Calculated properties

Compound; Symmetry; Method; Result
SnAuAgSe₄; Imma; r2SCAN+rVV10; "number of 4d electrons per silver atom in filled states 9.8; DOS-weighted average of E − EF over occupied Ag 4d states -4.16 eV; number of 5d electrons per gold atom in filled states 9.3; DOS-weighted average of E − EF over occupied Au 5d states -4.91 eV; number of 5s electrons per tin atom in filled states 1.3; DOS-weighted average of E − EF over occupied Sn 5s states -8.29 eV"
Tl₆LaCa₅; Cmmm; DFT-r2SCAN; "number of 5d electrons per lanthanum atom in filled states 2.2; DOS-weighted average of E − EF over occupied La 5d states -2.10 eV; number of 4f electrons per lanthanum atom in filled states 0.1; DOS-weighted average of E − EF over occupied La 4f states -1.06 eV; number of 6s electrons per thallium atom in filled states 1.6; DOS-weighted average of E − EF over occupied Tl 6s states -6.65 eV"
WSc₃B₇; Cmcm; DFT-r2SCAN; "number of 3d electrons per scandium atom in filled states 1.8; DOS-weighted average of E − EF over occupied Sc 3d states -2.70 eV; number of 5d electrons per tungsten atom in filled states 4.8; DOS-weighted average of E − EF over occupied W 5d states -4.01 eV; number of 2p electrons per boron atom in filled states 2.6; DOS-weighted average of E − EF over occupied B 2p states -4.27 eV"
AuFrS₂; Cmcm; r2SCAN+rVV10; "number of 5d electrons per gold atom in filled states 9.1; occupied Au 5d band center relative to the valence band maximum -4.43 eV; number of 3p electrons per sulfur atom in filled states 4.8; occupied S 3p band center relative to the valence band maximum -2.19 eV"